Calculated properties

1. cubic WMo3 in No. 225: r2SCAN phonon cut-off frequency ν_max 267 cm-1, ⟨ω_ph⟩ 190 cm-1, first-moment Debye temperature 364 K, largest phonon band gap 0 cm-1, phonon zero-point energy E_ZP 35.3 meV atom⁻¹, constant-volume specific heat (Cv, 298 K) 0.197 J g⁻¹ K⁻¹
2. InSnSe in P-3m1: r²SCAN+rVV10 (remark: may be too low, without LO-TO splitting) phonon cut-off frequency ν_max 214 cm-1
3. monoclinic AgZnGaSe3 in No. 8: r²SCAN+rVV10 phonon cut-off frequency ν_max 289 cm-1, highest Γ-point LO phonon wavenumber 289 cm-1, ⟨ω_ph⟩ 145 cm-1, first-moment Debye temperature 278 K, largest phonon band gap 0 cm-1, phonon zero-point energy E_ZP 27.0 meV atom⁻¹
4. MnAu2 in I4/mmm: r2SCAN phonon cut-off frequency ν_max 206 cm-1, ⟨ω_ph⟩ 114 cm-1, first-moment Debye temperature 220 K, largest phonon band gap 17 cm-1, phonon zero-point energy E_ZP 21.3 meV atom⁻¹, constant-volume specific heat (Cv, 298 K) 0.162 J g⁻¹ K⁻¹
5. SrIrTeO6 in P-31c: r2SCAN phonon cut-off frequency ν_max 693 cm-1, ⟨ω_ph⟩ 366 cm-1, first-moment Debye temperature 701 K, largest phonon band gap 100 cm-1, phonon zero-point energy E_ZP 68.0 meV atom⁻¹, constant-volume specific heat (Cv, 298 K) 0.335 J g⁻¹ K⁻¹
6. hexagonal sodium peroxide in No. 189: r2SCAN phonon cut-off frequency ν_max 863 cm-1, ⟨ω_ph⟩ 290 cm-1, first-moment Debye temperature 557 K, largest phonon band gap 370 cm-1, phonon zero-point energy E_ZP 54.0 meV atom⁻¹, constant-volume specific heat (Cv, 298 K) 1.07 J g⁻¹ K⁻¹
7. tetragonal Ba2CuIrO6 in No. 87: r2SCAN phonon cut-off frequency ν_max 710 cm-1, ⟨ω_ph⟩ 282 cm-1, first-moment Debye temperature 542 K, largest phonon band gap 67 cm-1, phonon zero-point energy E_ZP 52.5 meV atom⁻¹, constant-volume specific heat (Cv, 298 K) 0.332 J g⁻¹ K⁻¹
8. monoclinic Ca4FeO5 in No. 12: r²SCAN+U phonon cut-off frequency ν_max 584 cm-1, ⟨ω_ph⟩ 292 cm-1, first-moment Debye temperature 559 K, largest phonon band gap 0 cm-1, phonon zero-point energy E_ZP 54.2 meV atom⁻¹, constant-volume specific heat (Cv, 298 K) 0.706 J g⁻¹ K⁻¹
9. hexagonal Zr6FeTe2 in No. 189: r2SCAN phonon cut-off frequency ν_max 248 cm-1, ⟨ω_ph⟩ 148 cm-1, first-moment Debye temperature 283 K, largest phonon band gap 0 cm-1, phonon zero-point energy E_ZP 27.5 meV atom⁻¹, constant-volume specific heat (Cv, 298 K) 0.250 J g⁻¹ K⁻¹
10. CaZnF5 in C2/c: r2SCAN (remark: has imaginary modes; may be too low, without LO-TO splitting) phonon cut-off frequency ν_max 584 cm-1
11. trigonal InVSbF6 in No. 143: r²SCAN+U+rVV10 phonon cut-off frequency ν_max 506 cm-1, highest Γ-point LO phonon wavenumber 505 cm-1
12. MnN4H8Cl2 in C2/m: r²SCAN+rVV10 phonon cut-off frequency ν_max 3475 cm-1, highest Γ-point LO phonon wavenumber 3475 cm-1, ⟨ω_ph⟩ 1152 cm-1, first-moment Debye temperature 2209 K, largest phonon band gap 1691 cm-1, phonon zero-point energy E_ZP 214.2 meV atom⁻¹
13. monoclinic SrNiSi2O6 in No. 15: r²SCAN+U phonon cut-off frequency ν_max 1132 cm-1, highest Γ-point LO phonon wavenumber 1104 cm-1, ⟨ω_ph⟩ 457 cm-1, first-moment Debye temperature 876 K, largest phonon band gap 155 cm-1, phonon zero-point energy E_ZP 84.9 meV atom⁻¹
14. rhombohedral Mg2MnHfO6 in No. 146: r²SCAN+U phonon cut-off frequency ν_max 774 cm-1, highest Γ-point LO phonon wavenumber 759 cm-1, ⟨ω_ph⟩ 390 cm-1, first-moment Debye temperature 749 K, largest phonon band gap 86 cm-1, phonon zero-point energy E_ZP 72.6 meV atom⁻¹
15. tetragonal Cs2SeBr4 in No. 139: r²SCAN+rVV10 phonon cut-off frequency ν_max 206 cm-1, highest Γ-point LO phonon wavenumber 206 cm-1, ⟨ω_ph⟩ 84 cm-1, first-moment Debye temperature 161 K, largest phonon band gap 10 cm-1, phonon zero-point energy E_ZP 15.7 meV atom⁻¹
16. CaCu5-type SrPt5: r2SCAN phonon cut-off frequency ν_max 230 cm-1, ⟨ω_ph⟩ 116 cm-1, first-moment Debye temperature 223 K, largest phonon band gap 0 cm-1, phonon zero-point energy E_ZP 21.6 meV atom⁻¹, constant-volume specific heat (Cv, 298 K) 0.137 J g⁻¹ K⁻¹